DFT results

| Crystal | Case | Method | Remark | Initial-state energy EIS referenced to the isolated neutral passivated dangling bond and H2(g) [eV] | E_final − [E(isolated neutral passivated site) + E(H2, gas)] [eV] |
|---|---|---|---|---|---|
| an N dangling bond (backed by two Si) near the interface of Si3N4 on the polar faces of Al0.25Ga0.75N | 4.8 Å into the amorphous Si3N4 from interface 2, the N face, (000-1), of Al0.25Ga0.75N against Si3N4, total charge 0, reaction: N-H + H′2 → N-H′ + HH′ | HISS | one path at one site in one model; not checked against measurements | 0.57 | 0.57 |